crystal & symmetry & functional & heat of formation [eV per atom] & observed \\
\hline
cubic Laves phase GdMg2 & - & DFT-PBE & -0.10 & - \\
BeB2Se4 & I-4, tetragonal & DFT-r2SCAN & -0.36 & - \\
AgMnCrF6 & R3, rhombohedral & DFT-PBE & -2.18 & - \\
TlTaO3 & R3m, rhombohedral & DFT-r2SCAN & -2.48 & - \\
AcBC2N2 & P-1, triclinic & DFT-PBEsol & -0.29 & - \\
KMgBrCl2 & P4/mmm, tetragonal & DFT-r2SCAN & -2.06 & - \\
Hg3As2O6 & P-31m, trigonal & r²SCAN+rVV10 & -0.94 & - \\
V3SiC & Cmcm, orthorhombic & DFT-r2SCAN & -0.63 & - \\
CaCd2Fe(SO4)4 & Pm, monoclinic & DFT-r2SCAN & -1.71 & - \\
VO2 (vanadium(IV) oxide) & P21/c, monoclinic & DFT-HSE06 & -2.59 & formation enthalpy -341.1 kcal/mol for V2O4 (α, 298 K) \\
Cs3Mn4Te6 & F222, orthorhombic & DFT-PBE & -0.54 & - \\
CaCo4O5 & Pbcn, orthorhombic & r²SCANh & -1.71 & - \\
YHTe & P-6m2 & r²SCAN+rVV10 & -1.37 & - \\
double perovskite Pb2MgTeO6 & R-3, rhombohedral & r²SCANh & -1.60 & - \\
Ag4Cu4O7 & I-4m2, tetragonal & DFT-r2SCAN & -0.41 & - \\
RaGa2Te4 & I-4, tetragonal & r²SCAN+rVV10 & -0.84 & - \\
ThOS (thorium oxide sulfide) & P4/nmm, tetragonal & DFT-HSE06 & -3.24 & - \\
Na4FeI6F & F-43m, cubic & r²SCAN+U & -1.21 & - \\
EuGaBS4 & I222, orthorhombic & DFT-r2SCAN & -1.17 & - \\
Cs2RbYbCl5 & P4/mmm, tetragonal & r²SCAN+rVV10 & -2.44 & - \\
LiCdI3 & P3m1, trigonal & HSE06+D3 & -0.91 & - \\
GdCl2 (gadolinium(II) chloride) & R3m, rhombohedral & r²SCAN+rVV10 & -2.43 & - \\
BaMgO2 & P4/mmm, tetragonal & r²SCAN+U & -2.62 & - \\
Ba5Sb3 & P63/mcm, hexagonal & DFT-r2SCAN & -1.25 & - \\